(10-10) KCdZn2(BO3)2F surface (No. 163), terminated by Zn2F (out of Zn2B2O2F), with 2 O, B2O2 (out of Zn2B2O2F) and 2 O beneath, from the bulk band edges by HSE06 => electron affinity χ 2.56 eV
diamond-cubic Ge (Fd-3m), Bi on Ge's site next to P on Ge's site by HSE06 => total magnetic moment in charge state +2 0 μ_B, total magnetic moment in charge state 0 0 μ_B